| crystal | case | functional | remark | O 1s core-level binding energy (CLBE, from the surface's pre-adsorption vacuum level, aligned to one measured peak) [eV] | O 1s core-level shift with respect to the substrate line [eV] | initial-state contribution to the O 1s core-level shift relative to the substrate peak [eV] | final-state term of ΔEB(O 1s) relative to the substrate peak [eV] |
|---|---|---|---|---|---|---|---|
| amorphous SiO2 surface with OH at an areal density of 4.1 nm⁻² | surface O atom (bonded to Si, and to Zr of the adsorbate; 0.4 Å below the adsorbate-free surface's top heavy atom) beside reacted Zr(NEtMe)4 (turned into C12H34N4Zr (with H2 from the slab, on O)), coverage 0.69 per nm² | r²SCAN ΔSCF on r²SCAN+rVV10 geometries | its lab check passed, but had no case like this; one small patch, and a learned potential made the glass; the surface is metastable, as it has a lower form; other products may be lower | 536.85 | -1.36 | -0.53 | -0.83 |